Si-terminated NbSi2(10-12) with 9.8 H per nm² preadsorbed plus a further adsorbed H atom, cell cross-section 1.53 nm^2
functional: RPBE//rev-vdW-DF2
remark: the same calculation in rev-vdW-DF2 missed its lab check on clean surfaces
formation energy E_f with respect to gaseous H2: -0.10 eV
adsorption energy relative to that on the clean surface (positive = destabilized): 0.22 eV

TiTaN2 [#141]
functional: PBEsol on rescaled r2SCAN geometries
enthalpy of formation: -1.5 eV atom⁻¹

gallium zinc oxide (amorphous, 5 Ga per 1 Zn), O atom (bonded to 2 Ga and 1 Zn; 2.66 Å from the defect) at an O vacancy (charge 0; the missing O was bonded to 2 Ga and 1 Zn; nearest metals Ga at 1.2 Å, Ga at 1.6 Å, Zn at 2.5 Å, Ga at 3.1 Å and Ga at 3.3 Å)
functional: LAK on r2SCAN geometries
remark: such values missed their lab check; a learned potential made the glass
¹⁷O quadrupole coupling constant (C_Q): -2.71 MHz

a shorted capacitor of polar (Pca21) HfO2 (001) between Ag(111) electrodes, 8 cation planes thick, fcc Ag strained to fit the film, abrupt single-domain model, polarization counted from cubic fluorite
functional: RPBE on r2SCAN+rVV10 geometries
remark: the same calculation in r2SCAN+rVV10 missed its lab check; includes any change in the interface's bonding
change in electron barrier height on polarisation reversal (pointing away from the electrode minus towards it): 0.04 eV

Ni(TMEDA)Cl2* + AlCl2* → Ni(TMEDA)Cl* + AlCl3* on Al-terminated Ni2Al3(10-11), tmeda: tetramethylethylenediamine
functional: RPBE//rev-vdW-DF2
remark: this method puts whole depositions too far uphill
reaction energy for separately adsorbed reactants and products: -0.81 eV

(-111) facet of monoclinic HfO2 hydroxylated to 2.3 terminal and 2.3 bridging OH sites per nm², band of the antisymmetric deformation of CH3 bonded to In (4 modes per cell) at the reacting site after the step O-H* + InMe3 → O-InMe2* + CH4, supercell cross-section 1.3 nm²
functional: rev-vdW-DF2
remark: such values missed their lab check in r2SCAN+rVV10; the product may have lower forms
intensity-weighted band center in the harmonic approximation: 1398 cm-1

Ga2O3 (amorphous), O atom (bonded to 3 Ga; 3.00 Å from the defect) at interstitial H (charge -1; as a hydroxyl; nearest metals Ga at 2.4 Å, Ga at 2.4 Å, Ga at 2.9 Å, Ga at 3.3 Å and Ga at 3.4 Å)
functional: DFT (r2SCAN)
remark: not checked against measurements; a learned potential made the glass; metals trap two of the electrons; includes a lasting rearrangement of the glass; without the cell's charged background, about 0.2 eV higher per unit of positive charge; with the core hole its sign may differ
initial-state O 1s core-level binding energy shift relative to the O average in the defect-free film: -0.33 eV
O 1s binding energy shift in the initial-state approximation, relative to the same atom without the defect: -0.46 eV

gaseous GeCl3(OEt), name: trichloro(ethoxy)germane
functional: binary-encounter-Bethe (BEB) theory on G0W0 levels//ωB97X-D3(BJ)
remark: not checked against measurements
electron-impact TICS at 100 eV: 19.3 Å²
electron-impact TICS at 200 eV: 15.2 Å²
electron-impact TICS at 500 eV: 8.82 Å²
electron-impact TICS at 1000 eV: 5.32 Å²

amorphous In-Ga-Zn oxide (In:Ga:Zn = 3:1:1), defect-free, quenched sample 7
functional: HSE06 ΔSCF on r2SCAN geometries
remark: such values missed their lab check; a learned potential made the glass
change in the mean O 1s − In 3d binding energy difference relative to crystalline In2O3: 0.00 eV
change in the mean core-level separation Eb(O 1s) − Eb(Ga 2p) compared with the β-Ga2O3 crystal: -0.32 eV
change in the mean O 1s − Zn 2p binding energy difference relative to crystalline ZnO: -0.48 eV

HfZrO4 [Pc], Mg on Hf's site next to Sr on Hf's site, polar orthorhombic phase, Hf and Zr in alternate (001) planes, charge -1, spin 1/2, about C1 symmetry, nucleus: Sr with 7 O at 2.32 to 2.49 Å, part of the defect, 3.2 Å from the atom with the most spin
functional: PBEsol on HSE06 geometries
remark: this charge is never the stable one; the sign means little, as η is near 1
electric quadrupole coupling constant of strontium-87: -56.8 MHz

the reaction NiCp(NO)(g) + 11/2 O2(g) → Ni(s) + 5 CO2(g) + 3/2 H2(g) + NO(g) + H2O(g)
functional: optB88-vdW//rev-vdW-DF2
remark: this method missed its lab check, putting depositions too far uphill
reaction energy without zero-point or thermal corrections: -21.90 eV
ΔG_rxn (200 °C, each gas at 1 bar): -23.14 eV
ΔG_rxn (300 °C, each gas at 1 bar): -23.37 eV
ΔG_rxn (400 °C, each gas at 1 bar): -23.60 eV

amorphous In-Ga-Zn oxide (In:Ga:Zn = 4:1:1), Zn atom (bonded to 4 O; 3.82 Å from the defect) at an O vacancy holding two H (charge +2; as one H on metal and a hydroxyl; the missing O was bonded to 3 In and 1 Zn; nearest metals In at 2.1 Å, In at 2.3 Å, Zn at 2.3 Å, In at 2.6 Å and Ga at 3.3 Å)
functional: LAK on r2SCAN geometries
remark: such values missed their lab check; a learned potential made the glass
C_Q(⁶⁷Zn): -29.0 MHz